DFT results

| formula | symmetry | case | functional | result |
|---|---|---|---|---|
| RaBa₃Nb₂O₉ | P6₃/m | gap: G0W0 | the Bethe-Salpeter equation (on r2SCAN's bands) | binding energy of the lowest singlet exciton by the Bethe-Salpeter equation 1.251 eV; separation of the lowest singlet from the first that isn't dark 205 meV; height of the lowest singlet exciton above the lowest triplet 123.4 meV |
| Cs₂CaOsH₆ | Fm-3m | - | the Bethe-Salpeter equation (on r2SCAN's bands) | binding energy of the lowest singlet exciton by the Bethe-Salpeter equation 0.823 eV; height of the first bright exciton above the lowest singlet 547 meV; height of the lowest singlet exciton above the lowest triplet 198.7 meV |
| scandium oxide bromide | Cmcm | - | the Bethe-Salpeter equation (on r2SCAN's bands) | binding energy of the lowest singlet exciton by the Bethe-Salpeter equation 0.878 eV; height of the first bright exciton above the lowest singlet 2 meV; separation of the lowest singlet from the first that isn't dark 2 meV; total oscillator strength of the first bright exciton 2.34 per nm³; best-polarised oscillator strength of the first bright exciton 7.0 per nm³; height of the lowest singlet exciton above the lowest triplet 93.3 meV |
| potassium calcium triiodide | R3c | - | the Bethe-Salpeter equation (on r2SCAN's bands) | binding energy of the lowest singlet exciton by the Bethe-Salpeter equation 0.969 eV; height of the first bright exciton above the lowest singlet 30 meV; separation of the lowest singlet from the first that isn't dark 0.000 meV; total oscillator strength of the first bright exciton 0.27 per nm³; best-polarised oscillator strength of the first bright exciton 0.4 per nm³; height of the lowest singlet exciton above the lowest triplet 188.4 meV |
| elpasolite Na₂LiAlH₆ | - | - | the Bethe-Salpeter equation (on r2SCAN's bands) | binding energy of the lowest singlet exciton by the Bethe-Salpeter equation 0.509 eV; separation of the lowest singlet from the first that isn't dark 509 meV |
| CaSiN2 | Cc | gap: G0W0 | the Bethe-Salpeter equation (on r2SCAN's bands) | binding energy of the lowest singlet exciton by the Bethe-Salpeter equation 0.592 eV; height of the first bright exciton above the lowest singlet 54 meV; separation of the lowest singlet from the first that isn't dark 0.000 meV; total oscillator strength of the first bright exciton 0.68 per nm³; best-polarised oscillator strength of the first bright exciton 2.0 per nm³; height of the lowest singlet exciton above the lowest triplet 115.4 meV |
| H3SI | P63mc | - | the Bethe-Salpeter equation (on r2SCAN's bands) | binding energy of the lowest singlet exciton by the Bethe-Salpeter equation 0.890 eV; height of the first bright exciton above the lowest singlet 0.000 meV; total oscillator strength of the first bright exciton 22.07 per nm³; best-polarised oscillator strength of the first bright exciton 33.1 per nm³; height of the lowest singlet exciton above the lowest triplet 335.5 meV |
| orthorhombic perovskite rubidium niobate | - | - | the Bethe-Salpeter equation (on r2SCAN's bands) | binding energy of the lowest singlet exciton by the Bethe-Salpeter equation 0.448 eV; height of the first bright exciton above the lowest singlet 0.000 meV; separation of the lowest singlet from the first that isn't dark 0.000 meV; total oscillator strength of the first bright exciton 2.58 per nm³; best-polarised oscillator strength of the first bright exciton 7.7 per nm³; height of the lowest singlet exciton above the lowest triplet 229.4 meV |
| Na3HO | R-3m | - | the Bethe-Salpeter equation (on r2SCAN's bands) | binding energy of the lowest singlet exciton by the Bethe-Salpeter equation 1.003 eV; height of the lowest singlet exciton above the lowest triplet 154.4 meV |
| LiBeB₄N₅ | C2/c | - | the Bethe-Salpeter equation (on r2SCAN's bands) | binding energy of the lowest singlet exciton by the Bethe-Salpeter equation 0.855 eV; height of the first bright exciton above the lowest singlet 0.000 meV; separation of the lowest singlet from the first that isn't dark 0.000 meV; total oscillator strength of the first bright exciton 4.04 per nm³; best-polarised oscillator strength of the first bright exciton 12.1 per nm³; height of the lowest singlet exciton above the lowest triplet 137.3 meV |
| cesium tetrabromopalladate | P4/mmm | - | the Bethe-Salpeter equation (on r2SCAN's bands) | binding energy of the lowest singlet exciton by the Bethe-Salpeter equation 2.158 eV; height of the first bright exciton above the lowest singlet 1451 meV; total oscillator strength of the first bright exciton 0.32 per nm³; height of the lowest singlet exciton above the lowest triplet 563.3 meV |
| mercurous sulphate | C2 | - | the Bethe-Salpeter equation (on r2SCAN's bands) | binding energy of the lowest singlet exciton by the Bethe-Salpeter equation 0.475 eV; height of the first bright exciton above the lowest singlet 0.000 meV; total oscillator strength of the first bright exciton 0.81 per nm³; height of the lowest singlet exciton above the lowest triplet 441.3 meV |
| Sr3Ag2O6 | Pmmm | - | the Bethe-Salpeter equation (on r2SCAN's bands) | binding energy of the lowest singlet exciton by the Bethe-Salpeter equation 1.056 eV; height of the lowest singlet exciton above the lowest triplet 341.8 meV |
| CsBH4 | F-43m | - | the Bethe-Salpeter equation (on r2SCAN's bands) | binding energy of the lowest singlet exciton by the Bethe-Salpeter equation 1.457 eV; height of the first bright exciton above the lowest singlet 159 meV; total oscillator strength of the first bright exciton 10.51 per nm³ |
| Rb₂K₂Nb₂O₇ | P-3m1 | gap: G0W0 | the Bethe-Salpeter equation (on r2SCAN's bands) | binding energy of the lowest singlet exciton by the Bethe-Salpeter equation 0.974 eV; height of the first bright exciton above the lowest singlet 200 meV; separation of the lowest singlet from the first that isn't dark 0.000 meV; total oscillator strength of the first bright exciton 0.23 per nm³; best-polarised oscillator strength of the first bright exciton 0.7 per nm³; height of the lowest singlet exciton above the lowest triplet 250.9 meV |
| stannous chlorofluoride | P4/nmm | - | the Bethe-Salpeter equation (on r2SCAN's bands) | binding energy of the lowest singlet exciton by the Bethe-Salpeter equation 0.232 eV |
| Cs2SeCl6 | Fm-3m | - | the Bethe-Salpeter equation (on r2SCAN's bands) | binding energy of the lowest singlet exciton by the Bethe-Salpeter equation 1.013 eV; height of the first bright exciton above the lowest singlet 155 meV; total oscillator strength of the first bright exciton 1.42 per nm³; height of the lowest singlet exciton above the lowest triplet 973.9 meV |
| Na₂HfSe₃ | P-31m | gap: G0W0 | the Bethe-Salpeter equation (on r2SCAN's bands) | binding energy of the lowest singlet exciton by the Bethe-Salpeter equation 0.299 eV; separation of the first bright exciton from the lowest singlet 2 meV; separation of the lowest singlet from the first that isn't dark 2 meV; total oscillator strength of the first bright exciton 2.36 per nm³; best-polarised oscillator strength of the first bright exciton 3.5 per nm³; height of the lowest singlet exciton above the lowest triplet 62.4 meV |
| HgSO4 | P-42c | - | the Bethe-Salpeter equation (on r2SCAN's bands) | binding energy of the lowest singlet exciton by the Bethe-Salpeter equation 0.820 eV; height of the first bright exciton above the lowest singlet 0.000 meV; height of the lowest singlet exciton above the lowest triplet 447.2 meV |
| Cs2AgScCl6 | Fm-3m | - | the Bethe-Salpeter equation (on r2SCAN's bands) | binding energy of the lowest singlet exciton by the Bethe-Salpeter equation 0.991 eV; height of the first bright exciton above the lowest singlet 40 meV; total oscillator strength of the first bright exciton 0.71 per nm³; height of the lowest singlet exciton above the lowest triplet 213.1 meV |
| KYS₂ | R-3m | - | the Bethe-Salpeter equation (on r2SCAN's bands) | binding energy of the lowest singlet exciton by the Bethe-Salpeter equation 0.537 eV; separation of the first bright exciton from the lowest singlet 0.000 meV; total oscillator strength of the first bright exciton 0.31 per nm³; best-polarised oscillator strength of the first bright exciton 0.5 per nm³; height of the lowest singlet exciton above the lowest triplet 131.1 meV |
| TlSnClF2 | Amm2 | - | the Bethe-Salpeter equation (on r2SCAN's bands) | binding energy of the lowest singlet exciton by the Bethe-Salpeter equation 0.370 eV; height of the first bright exciton above the lowest singlet 0.000 meV; height of the lowest singlet exciton above the lowest triplet 373.4 meV |
| Ag₄CoSc₃O₈ | R-3m | - | the Bethe-Salpeter equation (on r2SCAN's bands) | binding energy of the lowest singlet exciton by the Bethe-Salpeter equation 1.347 eV; height of the lowest singlet exciton above the lowest triplet 644.4 meV |
| metaboric acid | P2₁2₁2₁ | gap: G0W0 | the Bethe-Salpeter equation (on r2SCAN's bands) | binding energy of the lowest singlet exciton by the Bethe-Salpeter equation 0.941 eV; height of the first bright exciton above the lowest singlet 370 meV; separation of the lowest singlet from the first that isn't dark 370 meV; total oscillator strength of the first bright exciton 1.05 per nm³; best-polarised oscillator strength of the first bright exciton 3.1 per nm³; height of the lowest singlet exciton above the lowest triplet 140.4 meV |
| Tl₂ReNCl₄ | P4mm | - | the Bethe-Salpeter equation (on r2SCAN's bands) | binding energy of the lowest singlet exciton by the Bethe-Salpeter equation 1.144 eV; height of the lowest singlet exciton above the lowest triplet 401.7 meV |
| ordered Hg₀.₅Zn₀.₅Cl₂ | I-4 | - | the Bethe-Salpeter equation (on r2SCAN's bands) | binding energy of the lowest singlet exciton by the Bethe-Salpeter equation 0.742 eV; height of the first bright exciton above the lowest singlet 0.000 meV; total oscillator strength of the first bright exciton 1.36 per nm³; height of the lowest singlet exciton above the lowest triplet 472.7 meV |
| GaSnO(BO₃) | Pnma | gap: G0W0 | the Bethe-Salpeter equation (on r2SCAN's bands) | binding energy of the lowest singlet exciton by the Bethe-Salpeter equation 0.748 eV; height of the first bright exciton above the lowest singlet 59 meV; separation of the lowest singlet from the first that isn't dark 59 meV; total oscillator strength of the first bright exciton 4.94 per nm³; best-polarised oscillator strength of the first bright exciton 14.8 per nm³; height of the lowest singlet exciton above the lowest triplet 540.5 meV |
| BaAl₄O₇ | C2/c | gap: G0W0 | the Bethe-Salpeter equation (on r2SCAN's bands) | binding energy of the lowest singlet exciton by the Bethe-Salpeter equation 0.690 eV; height of the first bright exciton above the lowest singlet 0.000 meV; separation of the lowest singlet from the first that isn't dark 0.000 meV; total oscillator strength of the first bright exciton 0.17 per nm³; best-polarised oscillator strength of the first bright exciton 0.5 per nm³; height of the lowest singlet exciton above the lowest triplet 57.1 meV |
| KCu₂NbS₄ | Ama2 | - | the Bethe-Salpeter equation (on r2SCAN's bands) | binding energy of the lowest singlet exciton by the Bethe-Salpeter equation 0.510 eV; height of the lowest singlet exciton above the lowest triplet 64.0 meV |
| sodium tetrachloropalladate(II) | Cmmm | - | the Bethe-Salpeter equation (on r2SCAN's bands) | binding energy of the lowest singlet exciton by the Bethe-Salpeter equation 1.419 eV; height of the first bright exciton above the lowest singlet 992 meV; height of the lowest singlet exciton above the lowest triplet 551.7 meV |
| Cs₂Cu₂GeS₄ | C222 | - | the Bethe-Salpeter equation (on r2SCAN's bands) | binding energy of the lowest singlet exciton by the Bethe-Salpeter equation 0.290 eV; height of the first bright exciton above the lowest singlet 0.000 meV; total oscillator strength of the first bright exciton 0.31 per nm³; best-polarised oscillator strength of the first bright exciton 0.9 per nm³ |